According to PBEsol, a Re_Sc center in cubic ScN (dopant: Re, 3.7%) has a density of states within about 0.4 eV of the Fermi level of 0.128 states/eV per atom.
At the LDA level, Ca2YAgSe4 (space group P2/m) shows a volume of 23.3 Å³ per atom.
At the r2SCAN+SOC level, a neutral Va_Sn center (site 3 of 4) in MgLa2Sn9 (space group P4/mmm) (periodic cell with 24 atoms) shows a density of states within about 0.4 eV of the Fermi level of 0.521 states/eV per atom.
According to PBEsol, SrLaPt2P2 (space group P-3m1) has a lowest optical phonon at the zone centre (negative if imaginary) of 67.52 cm⁻¹.